DFT results

Ga₄RhSr (Cmcm, No. 63) / r2SCAN / Im ε_inter at ħω = 0.5 eV: 109 / Im ε_inter at ħω = 0.75 eV: 73 / Im ε_inter at ħω = 1 eV: 43 / Im ε_inter at ħω = 1.25 eV: 36 / Im ε_inter at ħω = 1.5 eV: 28 / Im ε_inter at ħω = 2 eV: 19
Sc3Ru2PdSn3 (P-62m) / r2SCAN / Im ε_inter at ħω = 3 eV: 17 / Im ε_inter at ħω = 5 eV: 9.2
SnPd₂Se₃ (P3̄m1, No. 164) / r2SCAN / Im ε_inter at ħω = 0.5 eV: 65 / Im ε_inter at ħω = 0.75 eV: 38 / Im ε_inter at ħω = 1 eV: 21 / Im ε_inter at ħω = 1.25 eV: 18 / Im ε_inter at ħω = 1.5 eV: 20 / Im ε_inter at ħω = 2 eV: 26
Sn₂AgSr (Cmcm, No. 63) / r2SCAN / Im ε_inter at ħω = 0.5 eV: 39 / Im ε_inter at ħω = 0.75 eV: 27 / Im ε_inter at ħω = 1 eV: 34 / Im ε_inter at ħω = 1.25 eV: 23 / Im ε_inter at ħω = 1.5 eV: 17 / Im ε_inter at ħω = 2 eV: 18
Pt₅Pd₅Ca₂ (Pmmm, No. 47) / r2SCAN / Im ε_inter at ħω = 3 eV: 10 / Im ε_inter at ħω = 5 eV: 4.8
Pd9Bi2Sb (P4/mmm) / r2SCAN / Im ε_inter at ħω = 0.5 eV: 37 / Im ε_inter at ħω = 0.75 eV: 23 / Im ε_inter at ħω = 1 eV: 22 / Im ε_inter at ħω = 1.25 eV: 19 / Im ε_inter at ħω = 1.5 eV: 30 / Im ε_inter at ħω = 2 eV: 33
Co5Si (P4/mmm) / r2SCAN / Im ε_inter at ħω = 3 eV: 15 / Im ε_inter at ħω = 5 eV: 5.2
Al₃MoTi₂ (Cmmm, No. 65) / r2SCAN / Im ε_inter at ħω = 0.5 eV: 57 / Im ε_inter at ħω = 0.75 eV: 44 / Im ε_inter at ħω = 1 eV: 36 / Im ε_inter at ħω = 1.25 eV: 28 / Im ε_inter at ħω = 1.5 eV: 24 / Im ε_inter at ħω = 2 eV: 20
ZnAu₆Hf (C2/m, No. 12) / r2SCAN / Im ε_inter at ħω = 3 eV: 15 / Im ε_inter at ħω = 5 eV: 6.9
Mo₃HoB₇ (Pnma, No. 62) / r2SCAN / Im ε_inter at ħω = 3 eV: 18 / Im ε_inter at ħω = 5 eV: 11
In₂MnSbO₈ (Cmmm, No. 65) / r²SCAN+U / Im ε_inter at ħω = 0.5 eV: 11 / Im ε_inter at ħω = 0.75 eV: 3.3 / Im ε_inter at ħω = 1 eV: 1.7 / Im ε_inter at ħω = 1.25 eV: 1.4 / Im ε_inter at ħω = 1.5 eV: 0.77 / Im ε_inter at ħω = 2 eV: 0.98
SnZn₂Rh₅La₂ (P4/mbm, No. 127) / r2SCAN / Im ε_inter at ħω = 3 eV: 13 / Im ε_inter at ħω = 5 eV: 10
Ir₂WNb (Pmmm, No. 47) / r2SCAN / Im ε_inter at ħω = 0.5 eV: 23 / Im ε_inter at ħω = 0.75 eV: 14 / Im ε_inter at ħω = 1 eV: 12 / Im ε_inter at ħω = 1.25 eV: 11 / Im ε_inter at ħω = 1.5 eV: 17 / Im ε_inter at ħω = 2 eV: 27
Y4GaTeSe2 (P2/m) / r²SCAN+rVV10 / Im ε_inter at ħω = 0.5 eV: 13 / Im ε_inter at ħω = 0.75 eV: 18 / Im ε_inter at ħω = 1 eV: 17 / Im ε_inter at ħω = 1.25 eV: 14 / Im ε_inter at ħω = 1.5 eV: 12 / Im ε_inter at ħω = 2 eV: 8.1
Ca2Cu3Ga5 (P-4m2) / r2SCAN / Im ε_inter at ħω = 0.5 eV: 31 / Im ε_inter at ħω = 0.75 eV: 35 / Im ε_inter at ħω = 1 eV: 43 / Im ε_inter at ħω = 1.25 eV: 38 / Im ε_inter at ħω = 1.5 eV: 26 / Im ε_inter at ħω = 2 eV: 25
CdAcSi (Imma, No. 74) / r2SCAN / Im ε_inter at ħω = 3 eV: 15 / Im ε_inter at ħω = 5 eV: 6.6
Zr4Ru7Ge6 (Im-3m) / r2SCAN / Im ε_inter at ħω = 0.5 eV: 26 / Im ε_inter at ħω = 0.75 eV: 52 / Im ε_inter at ħω = 1 eV: 29 / Im ε_inter at ħω = 1.25 eV: 20 / Im ε_inter at ħω = 1.5 eV: 20 / Im ε_inter at ħω = 2 eV: 38
LaNi3 (R-3m) / r2SCAN / Im ε_inter at ħω = 3 eV: 13 / Im ε_inter at ħω = 5 eV: 5.5
Rh₄ScY₂Ge₃ (P4̄m2, No. 115) / r2SCAN / Im ε_inter at ħω = 0.5 eV: 53 / Im ε_inter at ħω = 0.75 eV: 42 / Im ε_inter at ħω = 1 eV: 32 / Im ε_inter at ħω = 1.25 eV: 21 / Im ε_inter at ħω = 1.5 eV: 18 / Im ε_inter at ħω = 2 eV: 17
La3Tl5 (Cmcm) / r2SCAN / Im ε_inter at ħω = 0.5 eV: 63 / Im ε_inter at ħω = 0.75 eV: 43 / Im ε_inter at ħω = 1 eV: 38 / Im ε_inter at ħω = 1.25 eV: 33 / Im ε_inter at ħω = 1.5 eV: 29 / Im ε_inter at ħω = 2 eV: 19
Al₃AgZr₁₂ (P4/mmm, No. 123) / r2SCAN / Im ε_inter at ħω = 0.5 eV: 73 / Im ε_inter at ħω = 0.75 eV: 67 / Im ε_inter at ħω = 1 eV: 53 / Im ε_inter at ħω = 1.25 eV: 41 / Im ε_inter at ħω = 1.5 eV: 33 / Im ε_inter at ħω = 2 eV: 21
Zn₃Rh₂Li (Cmmm, No. 65) / r2SCAN / Im ε_inter at ħω = 0.5 eV: 38 / Im ε_inter at ħω = 0.75 eV: 27 / Im ε_inter at ħω = 1 eV: 22 / Im ε_inter at ħω = 1.25 eV: 21 / Im ε_inter at ħω = 1.5 eV: 23 / Im ε_inter at ħω = 2 eV: 17
Pd₇Sb₃ (C2/m, No. 12) / r2SCAN / Im ε_inter at ħω = 3 eV: 9.7 / Im ε_inter at ħω = 5 eV: 7.7
SnPdAs (P2₁/c, No. 14) / r2SCAN / Im ε_inter at ħω = 0.5 eV: 48 / Im ε_inter at ħω = 0.75 eV: 36 / Im ε_inter at ħω = 1 eV: 28 / Im ε_inter at ħω = 1.25 eV: 26 / Im ε_inter at ħω = 1.5 eV: 27 / Im ε_inter at ħω = 2 eV: 28
Cu₃Ni₄V (I4/mmm, No. 139) / r2SCAN / Im ε_inter at ħω = 3 eV: 14 / Im ε_inter at ħω = 5 eV: 6.1
La₃As₂Te (Immm, No. 71) / r²SCAN+rVV10 / Im ε_inter at ħω = 3 eV: 7.9 / Im ε_inter at ħω = 5 eV: 9.0
InZr₄SiC₂ (P6̄m2, No. 187) / r2SCAN / Im ε_inter at ħω = 3 eV: 12 / Im ε_inter at ħω = 5 eV: 9.4
Ir₂BaB₂ (Fddd, No. 70) / r2SCAN / Im ε_inter at ħω = 3 eV: 16 / Im ε_inter at ħω = 5 eV: 7.0
Fe5IrPt2 (I4/mmm) / r2SCAN / Im ε_inter at ħω = 0.5 eV: 53 / Im ε_inter at ħω = 0.75 eV: 34 / Im ε_inter at ħω = 1 eV: 31 / Im ε_inter at ħω = 1.25 eV: 26 / Im ε_inter at ħω = 1.5 eV: 23 / Im ε_inter at ħω = 2 eV: 21
Bi₄Rh₇S₄ (C2/m, No. 12) / r2SCAN / Im ε_inter at ħω = 0.5 eV: 61 / Im ε_inter at ħω = 0.75 eV: 39 / Im ε_inter at ħω = 1 eV: 36 / Im ε_inter at ħω = 1.25 eV: 27 / Im ε_inter at ħω = 1.5 eV: 22 / Im ε_inter at ħω = 2 eV: 20
NiAl (Pmmn) / r2SCAN / Im ε_inter at ħω = 0.5 eV: 60 / Im ε_inter at ħω = 0.75 eV: 30 / Im ε_inter at ħω = 1 eV: 15 / Im ε_inter at ħω = 1.25 eV: 12 / Im ε_inter at ħω = 1.5 eV: 12 / Im ε_inter at ħω = 2 eV: 11
Ta₃Ti₃Ge₄ (Amm2, No. 38) / r2SCAN / Im ε_inter at ħω = 3 eV: 15 / Im ε_inter at ħω = 5 eV: 11